DFT results

According to r²SCAN, a H–H defect pair (H_{i}–H_{i}) in α-Al2O3 (space group R-3c) (net charge 0 e) has a ⟨q_Bader⟩ over 2 Al atoms at 1.9 Å from the defect centre of 2.52 e, a ⟨q_Bader⟩ over 6 O atoms at 2.1 Å from the defect centre of -1.67 e and a ⟨q_Bader⟩ over 6 Al atoms at 2.8 Å from the defect centre of 2.51 e.